Calculated properties

We ran PBEsol on the (100) face of ordered Cd0.5Hg0.5S (No. 31) (6.2 Å slab) and found that its electron affinity is 4.3 eV. We ran PBE on the (11-20) face of 2H-barium manganite (No. 194) (11.5 Å slab) (remark: not the ground state) and found that its surface energy is 0.7 J/m2. We ran SCAN on the (110) face of zincblende boron phosphide (No. 216) (9.5 Å slab) and found that its ionization potential is 5.8 eV. When Ni_Au in hcp gold (No. 194) (1 in every 36 substituted) is calculated with PET-OMat-S (machine-learned potential), the substitution energy is 0.3 eV. We ran r2SCAN on Sr_Cs in cesium hexabromoselenate (No. 225) (1 in every 8 substituted) (remark: doubtful) and found that its substitution energy is -0.9 eV. We ran PBE on the (110) face of rutile-type silica (5.9 Å slab) and found that its electron affinity is 3.9 eV. Measurements on SiO2 (amorphous) find an electron affinity of 0.9 eV (300 K, approximate). When a (010) film of Ta2AsP (about 8 Å thick ({100} on the underlying tetragonal axes), with Sb for the outermost As) is calculated with LDA, the mean distance to the nearest neighbour is 2.526 Å, the height between the outermost atoms is 7.717 Å and the distance from a replaced site to the nearest atom of the rest of the film is 2.899 Å. When Sc6Ga2BAl3N12 (No. 157) is calculated with PBE (remark: doubtful: it includes the strain energy of another functional's geometry), the formation energy is -1.3 eV/atom. When the (11-20) face of LaAlH6 (No. 166) (12.9 Å slab) is calculated with HSE06@PBE, the calculated smallest direct gap is 3.837 eV. We ran PBE on ordered Mg0.75Zn0.25O (No. 123) and found that its calculated band gap is 2.5 eV. We ran PBE on Al2CS (No. 156) and found that its lattice constant a is 3.458 Å, its lattice constant c is 6.093 Å, its density is 2.580 g/cm³, its mean distance to the nearest neighbour is 2.047 Å and its shortest distance between two atoms is 1.918 Å. When NaCl-type lithium bromide is calculated with r2SCAN, the lattice constant a is 5.480 Å. Experiment gives it a = 5.501 Å (NaCl structure, 299 K).